ωB97X-D3(BJ) run on gas-phase ligand exchange AlH(CH3)2 + Si(CH3)3(N(CH3)2) → Al(N(CH3)2)(CH3)2 + SiH(CH3)3 finished: Al-N distance (new bond in the first product) = 1.78 Å, Al-N Mayer bond order (new bond in the first product) = 1.14, Hirshfeld charge on the Al in the first product = 0.57 e, Si-H distance (new bond in the second product) = 1.49 Å, Si-H Mayer bond order (new bond in the second product) = 0.94, Hirshfeld charge on the Si in the second product = 0.36 e
transition-state theory on RPBE with r2SCAN+rVV10's prefactor run on a single Zn adatom at a B step (with a triangular microfacet) of Ir(111) (remark: the same calculation in r2SCAN+rVV10 missed its lab check on barriers) finished: rate per path of hopping along the step's foot (25 °C) = 4e+08 s⁻¹, rate per path of hopping along the step's foot (100 °C) = 2.2e+09 s⁻¹, rate per path of hopping along the step's foot (250 °C) = 1.5e+10 s⁻¹, rate per path of hopping along the step's foot (400 °C) = 4.5e+10 s⁻¹
HSE06 on r2SCAN geometries run on a-In-Ga-O (cation ratio In:Ga = 1:5), O atom (bonded to 3 Ga; 3.17 Å from the defect) at an O vacancy (charge 0; the missing O was bonded to 1 In and 2 Ga; nearest metals Ga at 1.3 Å, Ga at 1.4 Å, In at 2.6 Å, Ga at 3.3 Å and In at 3.7 Å) (remark: such values missed their lab check; a learned potential made the glass) finished: quadrupole coupling C_Q of ¹⁷O = 3.02 MHz
r²SCAN run on GaN, (B_{Ga}–Sc_{Ga}) defect complex, q = 0 finished: Bader charge of N (one atom 1.1 Å from the defect's centre) = -1.81 e, Bader charge of N (one atom 1.9 Å from the defect's centre) = -1.70 e, Bader charge of N (mean over 2 atoms 2.7 Å from the defect's centre) = -1.66 e, Bader charge of Ga (mean over 4 atoms 2.7 Å from the defect's centre) = 1.59 e, Bader charge of N (mean over 2 atoms 2.8 Å from the defect's centre) = -1.73 e, Bader charge of N (one atom 3.5 Å from the defect's centre) = -1.67 e